compound, symmetry, case, theory, remark, result
CaLa2AgAu5, Amm2, -, DFT (r2SCAN), -, density of states within about 0.4 eV of the Fermi level 0.591 states/eV per atom; energy of mixing from CaLa2Ag6 and CaLa2Au6 in the P6/mmm structure -15.37 meV/atom
WCrO4, Cmmm, "Bi substituting for W, 1 in 4", DFT (PBEsol), not the ground state, density of states within about 0.4 eV of the Fermi level 0.287 states/eV per atom; spin polarisation near the Fermi level 36.25 %; net spin moment of the cell 12.45 μB; largest spin moment on one atom 2.430 μB
MgScAu4Zn2, R-3m, -, DFT (r2SCAN), -, density of states within about 0.4 eV of the Fermi level 0.331 states/eV per atom
Ti4NiAgAl6, Imm2, "neutral Al vacancy (site 2 of 6), 24-atom simulation cell", hybrid DFT (HSE06), -, density of states within about 0.4 eV of the Fermi level 0.400 states/eV per atom; spin polarisation near the Fermi level -2.42 %; net spin moment of the cell 4.791 μB; largest spin moment on one atom 0.950 μB
Ni12AgSn3, P4/mmm, -, optB88-vdW, -, density of states within about 0.4 eV of the Fermi level 1.096 states/eV per atom; spin polarisation near the Fermi level -19.49 %; largest spin moment on one atom 0.416 μB
RuCo2CuAl4, C2/m, "Ir substituting for Co, 1 in 8", DFT (PBEsol), -, density of states within about 0.4 eV of the Fermi level 0.396 states/eV per atom
Hf5Pt3, P6_3/mcm, -, DFT (PBEsol), -, density of states within about 0.4 eV of the Fermi level 0.888 states/eV per atom
Au3In4Sn2, P-3m1, -, r²SCAN+SOC, -, density of states within about 0.4 eV of the Fermi level 0.341 states/eV per atom
PdCuAl2, P4/mmm, "neutral Cu on the Pd site, 32-atom simulation cell", optB88-vdW, -, density of states within about 0.4 eV of the Fermi level 0.209 states/eV per atom
La2NiGa10, I4/mmm, "neutral Ga vacancy (site 1 of 4), 26-atom simulation cell", DFT (r2SCAN), -, density of states within about 0.4 eV of the Fermi level 0.299 states/eV per atom
Y2Au4ZnGa3, P-4m2, -, BEEF-vdW, -, density of states within about 0.4 eV of the Fermi level 0.498 states/eV per atom
Mg2NiGa3, Cmcm, -, DFT (r2SCAN), -, density of states within about 0.4 eV of the Fermi level 0.320 states/eV per atom
Zr6IrTe2, P31m, "neutral Te vacancy, 27-atom simulation cell", HSE12s, -, density of states within about 0.4 eV of the Fermi level 0.676 states/eV per atom
alpha-Sn, Fd-3m, "substitutional Al atom, 3.12% Al-doped", HSEsol, doubtful, density of states within about 0.4 eV of the Fermi level 0.111 states/eV per atom
Sr2HfPt4Ge3, C222, "Au on the Pt site (site 1 of 3), substitution level 1/12", DFT-LDA, -, density of states within about 0.4 eV of the Fermi level 0.555 states/eV per atom
ordered NbTe0.5Se2.5, Pm, -, TM, -, density of states within about 0.4 eV of the Fermi level 0.370 states/eV per atom
Sr2Pt4Ga3Bi, C222, "neutral Ga vacancy (4-fold site), 30-atom simulation cell", DFT (PBEsol), -, density of states within about 0.4 eV of the Fermi level 0.487 states/eV per atom
TaWMo2C4, P3m1, "neutral Mo vacancy (site 2 of 2), 32-atom simulation cell", DFT (r2SCAN), -, density of states within about 0.4 eV of the Fermi level 0.314 states/eV per atom
Sr2PtNi3Ge4, C222, "Cu on the Ni site (4-fold site), substitution level 1/9", hybrid DFT (HSE06), -, density of states within about 0.4 eV of the Fermi level 0.389 states/eV per atom
ScNb2Rh9, P4/mmm, -, DFT (r2SCAN), -, density of states within about 0.4 eV of the Fermi level 0.750 states/eV per atom
Sc4Pd2AgIn, R-3m, "neutral Sc-on-In antisite, 32-atom cell", DFT (PBEsol), "doubtful: the average over energy may be far from the value at the Fermi level itself, and can even change the other way", density of states within about 0.4 eV of the Fermi level 0.962 states/eV per atom
Ni2SnSb, Pmmn, "Al on the Sb site, substitution level 1/8", DFT (PBEsol), -, density of states within about 0.4 eV of the Fermi level 0.478 states/eV per atom
Ca2Pd4AlGe3, P-4m2, -, DFT (r2SCAN), -, density of states within about 0.4 eV of the Fermi level 0.490 states/eV per atom
GeSbTe3, -, sheet, DFT (r2SCAN), -, density of states within about 0.4 eV of the Fermi level 0.468 states/eV per atom
Ca2Ni, P-1, -, DFT (PBEsol), -, density of states within about 0.4 eV of the Fermi level 0.801 states/eV per atom
ε-FeSi-type NiSi, -, "vanadium on the Ni site, substitution level 1/16", DFT (PBEsol), -, density of states within about 0.4 eV of the Fermi level 0.316 states/eV per atom
Sr2PtPd3Si4, C222, "Ag on the Pd site (4-fold site), substitution level 1/9", DFT (r2SCAN), -, density of states within about 0.4 eV of the Fermi level 0.437 states/eV per atom
Sn2GeTe4, P-1, "Bi substituting for Sn, 1 in 10", r²SCAN+rVV10, -, density of states within about 0.4 eV of the Fermi level 0.356 states/eV per atom
HfPdCu, P4/nmm, "neutral Pd on the Hf site, 24-atom simulation cell", DFT (r2SCAN), -, density of states within about 0.4 eV of the Fermi level 0.443 states/eV per atom
Sc6GeTe4S, C2/m, -, DFT (r2SCAN), -, density of states within about 0.4 eV of the Fermi level 0.544 states/eV per atom; shear modulus (Hill average) 40.37 GPa; Young's modulus (Hill average) 100.9 GPa; energy of mixing from Sc6GeS5 and Sc6GeTe5 in the C2/m structure 32.74 meV/atom; Poisson's ratio (Hill average) 0.249; longitudinal speed of sound in a polycrystal 4.824 km/s
MnFeCo2Ni4, P4mm, "Au substituting for Ni (next to 4 Co, 4 Fe and 4 Ni), 1 in 16", DFT (r2SCAN), -, density of states within about 0.4 eV of the Fermi level 0.697 states/eV per atom; spin polarisation near the Fermi level -54.14 %; net spin moment of the cell 49.98 μB; largest spin moment on one atom 3.579 μB
Heusler MnFe2Si, -, "Pd on the Si site, substitution level 1/8", DFT (r2SCAN), -, density of states within about 0.4 eV of the Fermi level 0.938 states/eV per atom; spin polarisation near the Fermi level -28.30 %; net spin moment of the cell 51.68 μB; largest spin moment on one atom 2.642 μB